Computed values

Q: What does r2SCAN+rVV10 give for polar orthorhombic (Pca21) HfO₂ with Sr on 3.12% of the cation sites and compensating vacancies on 1.56% of the O sites ((111) epitaxial film, +1% biaxial strain, alloy modeled by one Hf₃₁SrO₆₃ SQS)?
A: The effective coordination number of Sr is 6.3, the mean bond length of Sr is 2.442 Å, the effective coordination number of Hf is 6.6, the mean bond length of Hf is 2.133 Å, the effective coordination number of O is 3.3 and the mean bond length of O is 2.135 Å.